First-principles data

* Cu2ZnZrSe4 (copper zinc zirconium selenide) (I-42m, No. 121): r2SCAN D_calc 5.385 g/cc, mean NN distance 2.447 Å, lattice parameter a 5.742 Å, c lattice constant 11.21 Å, average distance from the Zr site to its 4 nearest neighbors 2.560 Å
* NaSrHfNbO6 (P4/nmm): HSE06 D_calc 6.083 g/cc, mean NN distance 2.139 Å, lattice parameter a 5.697 Å, c lattice constant 8.039 Å
* pyrochlore yttrium ruthenate, -0.5% axial strain in the [001] direction: r2SCAN D_calc 6.239 g/cc, mean NN distance 2.055 Å, shortest bond length from Y to its first coordination sphere 2.199 Å, first-shell Y bond distance (max.) 2.442 Å, mean strain normal to the load axis 0.151 %
* aluminum (Ia-3, No. 206): PBEsol D_calc 1.938 g/cc, mean NN distance 2.538 Å, lattice parameter a 7.179 Å, average distance from the Al site to its 4 nearest neighbors 2.676 Å; vs expt.: Al (phase not stated): density 2.7 g/cm³ (293 K, cubic)
* La2HfRh4Si3 (P-4m2): r2SCAN D_calc 8.580 g/cc, mean NN distance 2.630 Å, lattice parameter a 4.164 Å, c lattice constant 10.63 Å, average first-shell bond length around the Si site 2.490 Å
* In2GaAl2N5 (I-4m2): r2SCAN D_calc 5.613 g/cc, mean NN distance 1.985 Å, lattice parameter a 3.275 Å, c lattice constant 23.35 Å, average distance from the N site to its 4 nearest neighbors 2.016 Å
* Cs3Cu2I (cesium copper iodide) (P4/mmm, No. 123): r2SCAN D_calc 4.141 g/cc, mean NN distance 3.377 Å, lattice parameter a 4.587 Å, c lattice constant 12.44 Å, average distance from the Cu site to its 14 nearest neighbors 4.038 Å
* AsFeO6Sr2 (I4/m, No. 87), AFM, alternating (101) planes: PBEsol D_calc 5.858 g/cc, mean NN distance 2.027 Å
* AsBa2GeSb (P21/m, No. 11): r2SCAN D_calc 5.244 g/cc, mean NN distance 2.862 Å, lattice parameter a 7.870 Å, b-axis length 4.679 Å, c lattice constant 9.358 Å, lattice angle β of the conventional cell 91.75 °
* PtPdSb4 (Fd-3m): r2SCAN D_calc 9.137 g/cc, mean NN distance 2.853 Å, lattice parameter a 13.19 Å
* AgCd2AlSe4 (Cm): r2SCAN D_calc 5.235 g/cc, mean NN distance 2.500 Å, lattice parameter a 15.41 Å, b-axis length 4.174 Å, c lattice constant 7.405 Å, lattice angle β of the conventional cell 115.8 °
* VAlO3 (vanadium aluminum oxide) (P63/mmc, No. 194): r2SCAN D_calc 4.308 g/cc, mean NN distance 1.889 Å, lattice parameter a 3.117 Å, c lattice constant 11.54 Å, average distance from the Al site to its 5 nearest neighbors 1.838 Å
* ZnAl2SnN4 (zinc aluminum tin nitride) (Cm, No. 8): HSE06 D_calc 5.161 g/cc, mean NN distance 1.933 Å, lattice parameter a 10.44 Å, b-axis length 6.480 Å, c lattice constant 7.649 Å, lattice angle β of the conventional cell 133.0 °
* LuAuSnS3 (lutetium gold tin sulfide) (Cmcm, No. 63): r2SCAN D_calc 6.874 g/cc, mean NN distance 2.507 Å, lattice parameter a 3.958 Å, b-axis length 14.11 Å, c lattice constant 10.16 Å, average distance from the Lu site to its 6 nearest neighbors 2.690 Å
* VTaS4 (vanadium tantalum sulfide) (Pnc2, No. 30): r2SCAN D_calc 5.453 g/cc, mean NN distance 2.305 Å
* Mn-Ni-Ga compound MnNi2Ga3 (P4/mmm, No. 123): r2SCAN (remark: not the ground state) D_calc 8.371 g/cc, mean NN distance 2.519 Å, lattice parameter a 2.818 Å, c lattice constant 9.532 Å, average first-shell bond length around the Ga site 2.639 Å